- AlAs:Cd (F-43m, [Cd] = 1.4×10²¹ cm⁻³, 6.25% of the Al sublattice), neutral dopants in a periodic supercell, undoped r2SCAN lattice parameters, without SOC: LAK on r2SCAN geometries (remark: the same calculation in HSE06 missed its lab check) computed change in the gap between the host-like VBM and CBM on doping -0.130 eV
- 4H-SiC (P63mc) with O on 1.56% of the Si sites (7.6×10²⁰ cm⁻³), periodic array of neutral dopants, site beside 4 C (hexagonal), at the undoped r2SCAN lattice, site symmetry m, no spin-orbit coupling: TASK on r2SCAN geometries (remark: not checked against measurements; another form is close in energy, and other methods may prefer it; other states lie between the host-like edges) computed change in the gap between the host-like VBM and CBM on doping 0.001 eV
- AlP (F-43m) with Te replacing 3.12% of the P atoms (7.6×10²⁰ cm⁻³), neutral dopants in a periodic supercell, undoped r2SCAN lattice parameters, without SOC: TASK on r2SCAN geometries (remark: the same calculation in HSE06 missed its lab check) computed change in the gap between the host-like VBM and CBM on doping -0.053 eV
- rutile GeO2 (P42/mnm) with a 2.08% Zr fraction on the Ge sublattice (7.5×10²⁰ cm⁻³), neutral dopants in a periodic supercell, undoped r2SCAN lattice parameters, without SOC: r²SCAN (remark: the same calculation in HSE06 missed its lab check) computed change in the gap between the host-like VBM and CBM on doping 0.117 eV
- BN in the cubic F-43m structure with 3.12% of the N atoms replaced by S (2.7×10²¹ cm⁻³), neutral dopants in a periodic supercell, undoped r2SCAN lattice parameters, without SOC: TASK on r2SCAN geometries (remark: the same calculation in HSE06 missed its lab check) computed change in the gap between the host-like VBM and CBM on doping -0.322 eV
- S-doped GaAlAs2 (P-4m2, 1.4×10²¹ cm⁻³, 6.25% of As sites substituted), chemically ordered alloy, periodic neutral impurities, r2SCAN lattice of the undoped host, spin-orbit coupling neglected: LAK on r2SCAN geometries (remark: the same calculation in HSE06 missed its lab check) computed change in the gap between the host-like VBM and CBM on doping -0.019 eV
- InP (F-43m) with Sb replacing 3.12% of the P atoms (6.1×10²⁰ cm⁻³), ordered doping with neutral centers, lattice parameters constrained to undoped r2SCAN+rVV10 values, excluding spin-orbit coupling: TASK on r2SCAN geometries (remark: the same calculation in HSE06 missed its lab check) computed change in the gap between the host-like VBM and CBM on doping -0.053 eV
- InAlP2 (P-4m2) doped with silicon to 6.8×10²⁰ cm⁻³ (6.25% of the aluminum sites), chemically ordered alloy, periodic neutral impurities, r2SCAN lattice of the undoped host, spin-orbit coupling neglected: r²SCAN (remark: the same calculation in HSE06 missed its lab check) computed change in the gap between the host-like VBM and CBM on doping -0.022 eV
- 3C-SiC (F-43m) containing 1.5×10²¹ cm⁻³ of substitutional Ti_Si (3.12% of the Si sublattice), neutral dopants in a periodic supercell, undoped r2SCAN lattice parameters, without SOC: HSE06 on r2SCAN geometries (remark: this method missed its lab check) computed change in the gap between the host-like VBM and CBM on doping 0.102 eV
- Si3Ge (P-4m2) doped with boron to 1.9×10²⁰ cm⁻³ (0.521% of the silicon sites), ordered alloy, neutral dopants in periodic images, 4 Si neighbours, cell of undoped host at r2SCAN, -42m, no SOC: TASK on r2SCAN geometries (remark: the same calculation in HSE06 missed its lab check; another form is close in energy, and other methods may prefer it) computed change in the gap between the host-like VBM and CBM on doping -0.020 eV
- BN in the cubic F-43m structure with 3.12% of the B atoms replaced by C (2.7×10²¹ cm⁻³), regular array of uncharged dopant atoms, r2SCAN-optimized cell of the undoped host, site point group 3m, spin-orbit effects omitted: r²SCAN (remark: not checked against measurements; other states lie between the host-like edges) computed change in the gap between the host-like VBM and CBM on doping -0.034 eV
- cubic SrTiO3 (Pm-3m) doped with Hf on 3.7% of the Ti sites (6.2×10²⁰ cm⁻³), neutral dopants in a periodic supercell, undoped r2SCAN lattice parameters, without SOC: LAK on r2SCAN geometries (remark: the same calculation in HSE06 missed its lab check; forms that distort the whole host were lower) computed change in the gap between the host-like VBM and CBM on doping 0.036 eV
- GaN (P63mc) with Y on 1.39% of the Ga sites (6.1×10²⁰ cm⁻³), periodic array of neutral dopants, at the undoped r2SCAN lattice, no spin-orbit coupling: TASK on r2SCAN geometries (remark: the same calculation in HSE06 missed its lab check) computed change in the gap between the host-like VBM and CBM on doping 0.049 eV
- AlAs:Si (F-43m, [Si] = 1.4×10²¹ cm⁻³, 6.25% of the Al sublattice), neutral dopants in a periodic supercell, undoped r2SCAN lattice parameters, without SOC: TASK on r2SCAN geometries (remark: the same calculation in HSE06 missed its lab check) computed change in the gap between the host-like VBM and CBM on doping -0.103 eV
- Zn2SnO4 (P4122) doped with Ce on 3.12% of the Zn sites (7.7×10²⁰ cm⁻³), periodic neutral impurity centers, 4 O in the first coordination shell, pristine r2SCAN lattice vectors, non-SOC calculation: LAK on r2SCAN geometries (remark: the same calculation in HSE06 missed its lab check; the relaxation didn't fully converge) computed change in the gap between the host-like VBM and CBM on doping 0.080 eV
- InP (F-43m) with Ga replacing 3.12% of the In atoms (6.1×10²⁰ cm⁻³), ordered doping with neutral centers, lattice parameters constrained to undoped r2SCAN+rVV10 values, excluding spin-orbit coupling: TASK on r2SCAN geometries (remark: the same calculation in HSE06 missed its lab check) computed change in the gap between the host-like VBM and CBM on doping -0.031 eV